{"compound": "VSeS", "space_group": "P-6m2", "system": "on the lattice of WSeS", "method": "HSE03", "largest spin moment on one atom [μB]": 1.109}
{"compound": "GdGa2AlO6", "space_group": "Cm, monoclinic", "method": "PBEsol", "largest spin moment on one atom [μB]": 6.769}